r2SCAN run on ordered Ta₀.₅Nb₀.₅ [P2₁/m] finished: wavelength (dip in reflectance) = 560 nm, reflectance (dip in reflectance) = 45 %
r2SCAN run on YMgGa₃ [I4̄m2] finished: wavelength (dip in reflectance) = 460 nm, reflectance (dip in reflectance) = 52 %
r2SCAN run on HfTaC2 [P4/mmm] finished: wavelength (dip in reflectance) = 550 nm, reflectance (dip in reflectance) = 26 %
r2SCAN run on Mg₃AuIn [C2/m] finished: wavelength (dip in reflectance) = 720 nm, reflectance (dip in reflectance) = 65 %
r2SCAN run on SrLaPd₂P₂ [P3̄m1] finished: wavelength (dip in reflectance) = 430 nm, reflectance (dip in reflectance) = 30 %
r2SCAN run on Ir₂Al₂Si [P3̄m1] finished: wavelength (dip in reflectance) = 540 nm, reflectance (dip in reflectance) = 25 %
r2SCAN run on RhGaSb [F4̄3m] finished: wavelength (dip in reflectance) = 620 nm, reflectance (dip in reflectance) = 48 %
r2SCAN run on Y5NbN6 [C2/m] finished: wavelength (dip in reflectance) = 570 nm, reflectance (dip in reflectance) = 10 %
r2SCAN run on ordered Ba₀.₈Sr₀.₂Zn [P4/mmm] finished: wavelength (dip in reflectance) = 670 nm, reflectance (dip in reflectance) = 54 %
r2SCAN run on ScAuGe [P6̄m2] finished: wavelength (dip in reflectance) = 490 nm, reflectance (dip in reflectance) = 49 %
r2SCAN run on PtInGe [C2/m] finished: wavelength (dip in reflectance) = 480 nm, reflectance (dip in reflectance) = 51 %
r2SCAN run on Hf4Fe5Al [P4/mmm] finished: wavelength (dip in reflectance) = 450 nm, reflectance (dip in reflectance) = 48 %
r2SCAN run on Sc₆P₂Se₃S [C2/m] finished: wavelength (dip in reflectance) = 550 nm, reflectance (dip in reflectance) = 20 %
r2SCAN run on Y₂MgGeC [P4/mmm] finished: wavelength (dip in reflectance) = 400 nm, reflectance (dip in reflectance) = 42 %
r2SCAN run on Sc2VAl3 [R-3m] finished: wavelength (dip in reflectance) = 660 nm, reflectance (dip in reflectance) = 52 %
r2SCAN run on Ni₂PtGe₄ [R3̄m] finished: wavelength (dip in reflectance) = 600 nm, reflectance (dip in reflectance) = 50 %
r2SCAN run on Sc₆RhAg₅ [Cmmm] finished: wavelength (dip in reflectance) = 510 nm, reflectance (dip in reflectance) = 29 %
r2SCAN run on Pd₆BiSb₂ [P6̄2m] finished: wavelength (dip in reflectance) = 430 nm, reflectance (dip in reflectance) = 40 %
r2SCAN run on AgZnGa [I4mm] finished: wavelength (dip in reflectance) = 430 nm, reflectance (dip in reflectance) = 72 %
r2SCAN run on Sr2PdCuAl4 [Amm2] finished: wavelength (dip in reflectance) = 530 nm, reflectance (dip in reflectance) = 44 %
r2SCAN run on CaNi₂Zn₂ [I4/mmm] finished: wavelength (dip in reflectance) = 420 nm, reflectance (dip in reflectance) = 48 %
r2SCAN run on Y₂IrSe [R3̄m] finished: wavelength (dip in reflectance) = 450 nm, reflectance (dip in reflectance) = 30 %
r2SCAN run on WPd₆Ga [P4/mmm] finished: wavelength (dip in reflectance) = 650 nm, reflectance (dip in reflectance) = 60 %
r2SCAN+rVV10 run on Sr10As4O3 [I4/mmm] finished: wavelength (dip in reflectance) = 720 nm, reflectance (dip in reflectance) = 4 %
r2SCAN run on Sr₂Ag₃Ge [Pmm2] finished: wavelength (dip in reflectance) = 660 nm, reflectance (dip in reflectance) = 43 %
r2SCAN run on Zr5TaRu4 [P4/mmm] finished: wavelength (dip in reflectance) = 400 nm, reflectance (dip in reflectance) = 49 %
r2SCAN run on Y₂Cu₄InGe₃ [P4̄m2] finished: wavelength (dip in reflectance) = 740 nm, reflectance (dip in reflectance) = 47 %
r2SCAN run on LaTa₂Ir₂ [I4/mmm] finished: wavelength (dip in reflectance) = 400 nm, reflectance (dip in reflectance) = 38 %
r2SCAN run on Ta₂V₃Ge [R3̄m] finished: wavelength (dip in reflectance) = 700 nm, reflectance (dip in reflectance) = 55 %
r2SCAN+rVV10 run on La₂SbSe₅ [Pbam] finished: wavelength (dip in reflectance) = 440 nm, reflectance (dip in reflectance) = 35 %
r2SCAN run on FeAgAl₂ [P4/mmm] finished: wavelength (dip in reflectance) = 550 nm, reflectance (dip in reflectance) = 43 %
r2SCAN run on Sc₃In₃TiS₈ [R3̄m] finished: wavelength (dip in reflectance) = 550 nm, reflectance (dip in reflectance) = 29 %